Computed values

Task: estimate the DFT (r2SCAN) result for NaAg3Br3I [Cm].
Answer: mean high-frequency relative permittivity 3.577 and static refractive index n(0) averaged over directions 1.891

Task: estimate the DFT (r2SCAN) result for Ga2BAs3 [Imm2].
Answer: lowest Γ-point phonon frequency excluding acoustic modes (imaginary reported as negative) 85.17 cm^-1, mean phonon thermal conductivity κph at a temperature of 300 K 36.76 W/m-K and direction-averaged lattice contribution to the thermal conductivity at room temperature with every element isotopically pure 37.86 W/m-K

Task: estimate the PBE0 result for K2SnCl2I4 [C2/m].
Answer: volume per atom 39 Å^3/atom

Task: estimate the rSCAN result for CuGaSn [F-43m].
Answer: DOS near EF (about ±0.2 eV) 0.337 states/eV per atom and average vF 11.97 10⁵ m/s

Task: estimate the hybrid DFT (HSE06) result for Cs2SeI4 [I4/mmm] (+2.4% biaxial strain in the (001) plane, other dimensions held).
Answer: lowest Γ-point phonon frequency excluding acoustic modes (imaginary reported as negative) 19.73 cm^-1

Q: What does SevenNet-l3i5 (machine-learned potential) give for TiCu2Al [P2/m]?
A: The lowest Γ-point phonon frequency excluding acoustic modes (imaginary reported as negative) is 60.84 cm^-1.

Q: What does DFT (r2SCAN) give for Fe3CoSn8 [P422] (remark: not the ground state)?
A: The magnetic moment is 0.6 μ_B/atom.

Q: What does SevenNet-l3i5 (machine-learned potential) give for Au2Cu2In [C2/m]?
A: The enthalpy of formation is -0.1 eV atom⁻¹.